[BEEF-vdW] trigonal Sc4C2F3 (space group P-3m1), free-standing 2D crystal, 1 layer: formation energy per atom = -2.16 eV atom⁻¹
[WC] monoclinic HgSn2Se3 (space group C2/c) (remark: doubtful: it includes the strain energy of another functional's geometry): formation energy per atom = -0.27 eV atom⁻¹